Calculated properties

Q: What does rev-vdW-DF2 give for MnSnN2 (#156) (-0.75% (0001) biaxial strain)?
A: The volume is 14.5 Å³ per atom.

Task: estimate the r2SCAN result for Na9Ga4 (Cmcm).
Answer: density 2.401 g/cm³, mean distance to the nearest neighbour 2.891 Å, lattice constant a 5.339 Å, lattice constant b 9.252 Å, lattice constant c 27.20 Å and mean distance from the Ga site to its first shell of neighbours 3.060 Å

Task: estimate the MACE-MPA-0+D3(BJ) (machine-learned potential) result for ScCu2InO4 (P-3m1) (-1% uniaxial strain along [1-100]).
Answer: energy relative to the unstrained cell 0.632 meV/atom and uniaxial stress, positive in tension -1.517 GPa

Task: estimate the r2SCAN result for RhCuAl (#156) (at 9 GPa).
Answer: lowest optical phonon at the zone centre (negative if imaginary) 108.8 cm⁻¹

Task: estimate the PBEsol result for FeCo3 (#47) (uniaxial [010] strain of -2%).
Answer: volume 10.5 Å³ per atom

Task: estimate the GFN1-xTB (tight binding) result for rock-salt titanium(III) nitride (uniaxial strain ∥ [001]: +3%, transverse dimensions constant) (remark: without LO-TO splitting).
Answer: highest zone-center phonon frequency 279 cm⁻¹

Task: estimate the SevenNet-0 (machine-learned potential) result for KLiTa2O6 (#38).
Answer: volume 12.9 Å³ per atom

Experiment gives CuI (F-43m) a hole mass of 1.4 m_e (from emission band temperature shift, exciton-electron collision emission).
Q: What does PBE+D3 give for copper monoiodide (#156)?
A: The hole mass (harmonic mean over directions) is 0.699 m_e.